monoclinic Ba$_5$Mg (space group C2/m) by GGA-PBEsol -> DOS within ~0.2 eV of E$_F$ 1.507 states/eV per atom
Y5Au4Al (space group P4/mmm), (101) surface, 13.9 Å film by r2SCAN+SOC -> DOS within ~0.2 eV of E$_F$ 0.651 states/eV per atom
trigonal Pu$_2$TaRh$_9$(0001) slab (space group P-3m1), 13.6 Å film by LDA -> DOS within ~0.2 eV of E$_F$ 2.826 states/eV per atom
cubic MgRhCuSn(110) slab (space group F-43m), 8.9 Å film by HSE -> DOS within ~0.2 eV of E$_F$ 0.319 states/eV per atom
Ca5Ga (space group P4/mmm), (110) surface, 10.6 Å film by r2SCAN+D4 -> DOS within ~0.2 eV of E$_F$ 0.866 states/eV per atom
FePd2Zn, (110) film, about 8 Å thick, with Ga for the outermost Zn by vdW-DF-cx (remark: doubtful) -> DOS within ~0.2 eV of E$_F$ 0.660 states/eV per atom, spin polarization ratio near the Fermi energy -60.95 %
AuCu3-type TbTl$_3$ by GGA-PBEsol (remark: not the ground state; doubtful: the average over energy may be far from the value at the Fermi level itself, and can even change the other way) -> DOS within ~0.2 eV of E$_F$ 2.156 states/eV per atom
trigonal HfTi$_2$Te$_6$ (space group P-31m), free-standing 2D crystal, 4 layers by LDA -> DOS within ~0.2 eV of E$_F$ 0.498 states/eV per atom
cubic Ti$_2$MoPd(110) slab (space group Fm-3m), 8.8 Å film by HSE12s -> DOS within ~0.2 eV of E$_F$ 0.571 states/eV per atom
hexagonal Zr$_2$In (space group P6$_3$/mmc) by HSE -> DOS within ~0.2 eV of E$_F$ 0.796 states/eV per atom
cubic TiV$_2$Mo(110) slab (space group F-43m), 8.6 Å film by LDA -> DOS within ~0.2 eV of E$_F$ 1.520 states/eV per atom
monoclinic HfTaSe$_2$Te$_2$ (space group Cm), free-standing 2D crystal, 3 layers by HSE03 -> DOS within ~0.2 eV of E$_F$ 0.403 states/eV per atom
hexagonal ZrCu$_3$(0001) slab (space group P6$_3$/mmc), 6.3 Å film by GGA-PBEsol -> DOS within ~0.2 eV of E$_F$ 0.962 states/eV per atom
Ta4WC5, (100) film, about 14 Å thick ({211} on the underlying cubic axes), with Nb for the outermost Ta by GGA-PBEsol -> DOS within ~0.2 eV of E$_F$ 0.458 states/eV per atom
monoclinic Au$_4$Sn$_2$Bi$_3$(010) slab (space group C2/m), 4.2 Å film by r²SCAN -> DOS within ~0.2 eV of E$_F$ 0.515 states/eV per atom
tetragonal ordered Hf$_{0.5}$Zr$_{2.5}$Ru$_2$(110) slab (space group P4/mmm), 6.9 Å film by optB88-vdW -> DOS within ~0.2 eV of E$_F$ 0.927 states/eV per atom
tetragonal Lu$_2$Cu$_2$In (space group P4/mbm) by HSE -> DOS within ~0.2 eV of E$_F$ 0.582 states/eV per atom
rhombohedral titanium(11-20) slab (space group R-3m), 5.8 Å film by HSE12s -> DOS within ~0.2 eV of E$_F$ 0.619 states/eV per atom
orthorhombic Au$_2$CuSn$_3$(010) slab (space group Cmcm), 11.2 Å film by HSE -> DOS within ~0.2 eV of E$_F$ 0.403 states/eV per atom
Co3GaAl2 (space group P4/mmm) by r²SCAN -> DOS within ~0.2 eV of E$_F$ 0.453 states/eV per atom
tetragonal K$_2$NaCdF$_6$(100) slab (space group I4/m), 9.0 Å film by r²SCAN (remark: doubtful: the average over energy may be far from the value at the Fermi level itself, and can even change the other way) -> DOS within ~0.2 eV of E$_F$ 1.205 states/eV per atom
trigonal TiTaW(11-20) slab (space group P3m1), 9.0 Å film by vdW-DF -> DOS within ~0.2 eV of E$_F$ 1.145 states/eV per atom
LaZrTe3 (space group C2/m) by HSE -> DOS within ~0.2 eV of E$_F$ 0.515 states/eV per atom
Sc2PdAg (space group P4/mmm), (110) surface, 9.4 Å film by HSE -> DOS within ~0.2 eV of E$_F$ 0.615 states/eV per atom